compound & symmetry & theory & distance to the next valence band [eV] \\
\hline
hexagonal mercury(II) oxide & - & r2SCAN+rVV10 & 0.22 \\
NdPr$_{2}$Na$_{3}$Se$_{6}$ & No. 12 & r2SCAN+rVV10 & 0.00 \\
AgHgS & C2/m & r2SCAN+rVV10 & 0.84 \\
C11H16O2S5 & P21 & r2SCAN+rVV10 & 0.00 \\